At the ωB97X-D3(BJ) level, the gas-phase conversion of WOCl4 to WOBrCl3 via protonolysis by HBr with release of HCl shows a ΔS‡(298 K, 1 bar) relative to separated reactants on the singlet surface of -147.5 J/(mol K) and a ZPVE term in the enthalpy barrier for the singlet channel with respect to infinitely separated reactants of -1.0 kJ/mol.
According to ωB97X-D3(BJ), the gas-phase conversion of RhF6 to Rh(CH3O)F5 via protonolysis by CH3OH with release of HF (remark: a structure keeps a stray imaginary mode) has an activation entropy at 298 K and 1 bar from separated reactants, quartet path of -111.9 J/(mol K) and a ZPE contribution to the activation enthalpy ΔH‡ from separated reactants, quartet path of -9.5 kJ/mol.
According to ωB97X-D3(BJ), the gas-phase conversion of SnCl4 to Sn(CH3S)Cl3 via protonolysis by CH3SH with release of HCl has a ΔS‡(298 K, 1 bar) relative to separated reactants on the singlet surface of -153.5 J/(mol K) and a ZPVE term in the enthalpy barrier for the singlet channel with respect to infinitely separated reactants of -4.5 kJ/mol.
According to ωB97X-D3(BJ), the gas-phase protolysis NbCl5 + CH3CH2OH → Nb(CH3CH2O)Cl4 + HCl has a ΔS‡(298 K, 1 bar) relative to separated reactants on the singlet surface of -169.0 J/(mol K) and a ZPVE term in the enthalpy barrier for the singlet channel with respect to infinitely separated reactants of -8.8 kJ/mol.
At the ωB97X-D3(BJ) level, the exchange reaction TiBr4(g) + GeH4(g) → TiHBr3(g) + GeH3Br(g) shows a ΔS‡(298 K, 1 bar) relative to separated reactants on the singlet surface of -125.2 J/(mol K) and a ZPVE term in the enthalpy barrier for the singlet channel with respect to infinitely separated reactants of 2.8 kJ/mol.
At the PBE0-D3(BJ) level, the gas-phase reaction AlH2(Me-amd) → AlH2(CH3) + CH3NCNCH3 (Me-amd: N,N'-dimethylacetamidinate) (remark: the same calculation in ωB97M-V missed its lab check on main-group barriers; the saddle lies below the separated products; a bond opens before this saddle, over an unknown barrier) shows a single-step activation entropy at 298 K and 1 bar of 11 J/(mol K).
According to ωB97X-D3(BJ), the gas-phase ligand exchange ZrHCl3 + SiH4 → ZrH2Cl2 + SiH3Cl has a ΔS‡(298 K, 1 bar) relative to separated reactants on the singlet surface of -150.9 J/(mol K) and a ZPVE term in the enthalpy barrier for the singlet channel with respect to infinitely separated reactants of 10.7 kJ/mol.
At the ωB97X-D3(BJ) level, the gas-phase protolysis GeCl4 + (CH3)3CNH2 → GeCl3NHC(CH3)3 + HCl shows a ΔS‡(298 K, 1 bar) relative to separated reactants on the singlet surface of -174.4 J/(mol K) and a ZPVE term in the enthalpy barrier for the singlet channel with respect to infinitely separated reactants of 1.5 kJ/mol.
At the ωB97X-D3(BJ) level, the gas-phase protolysis TaI5 + H2O2 → Ta(OOH)I4 + HI shows a ΔS‡(298 K, 1 bar) relative to separated reactants on the singlet surface of -174.4 J/(mol K) and a ZPVE term in the enthalpy barrier for the singlet channel with respect to infinitely separated reactants of -9.4 kJ/mol.
At the ωB97X-D3(BJ) level, the gas-phase oxidative addition Mo(EtCp)2 + CH3OH → MoH(CH3O)(EtCp)2 shows a ΔS‡ for the triplet channel referenced to the isolated reactants (T = 298 K, p = 1 bar) of -173.0 J/(mol K) and a zero-point component of ΔH‡ for the S = 1 pathway vs. separated reactants of -5.8 kJ/mol.
According to ωB97X-D3(BJ), the oxidative addition MoBr4(g) + H2O(g) → MoH(OH)Br4(g) has a ΔS‡ for the triplet channel referenced to the isolated reactants (T = 298 K, p = 1 bar) of -138.7 J/(mol K) and a zero-point component of ΔH‡ for the S = 1 pathway vs. separated reactants of -3.3 kJ/mol.
According to ωB97X-D3(BJ), the gas-phase conversion of Ta(CH3)3Cl2 to Ta(HCOO)(CH3)3Cl via protonolysis by HCOOH with release of HCl has a ΔS‡(298 K, 1 bar) relative to separated reactants on the singlet surface of -184.3 J/(mol K) and a ZPVE term in the enthalpy barrier for the singlet channel with respect to infinitely separated reactants of -6.1 kJ/mol.